DFT results

compound & symmetry & case & experimental value & method & remark & result \\
\hline
orthorhombic AsCdPSi & I2_12_12_1 & - & - & CAM-B3LYP & - & calculated direct gap E_g,dir 4.438 eV \\
HfZrTaN3 & C2/c & - & - & r2SCAN & - & average distance d_avg from Hf to the 6 nearest atoms 2.234 angstrom; average distance d_avg from Zr to the 6 nearest atoms 2.271 angstrom \\
rhombohedral MgTe (magnesium telluride) & R-3m & - & MgTe (hexagonal, P63mc): density = 3.86 g/cm³ & r2SCAN+D3(BJ) & - & a 4.618 angstrom; cell parameter along the c axis 21.32 angstrom; crystal density 3.845 g/cc; avg. NN distance r_NN 2.779 angstrom \\
tetragonal AlCuMg2Se4 & I-42m & (100) plane strained biaxially by +1.5% & - & SOGGA & - & lowest optical-branch frequency at the BZ center (negative for an imaginary mode) 58.29 1/cm \\
trigonal Cd2PbSe3 & P3m1 & - & - & HSE06 & - & calculated direct gap E_g,dir 1.848 eV \\
LaPtAs & I41md & +3% biaxial strain in the (110) plane, other dimensions held & - & SevenNet-0 (machine-learned potential) & without LO-TO splitting & highest phonon wavenumber at q = 0 (without LO–TO splitting) 152 1/cm \\
ZnInGaSe2STe & P1 & - & - & optB88-vdW & - & volume per atom 27.2 Å3/atom \\
B3 beryllium sulfide & - & - & - & GW (G0W0 from PBEsol) & - & calculated direct gap E_g,dir 7.126 eV \\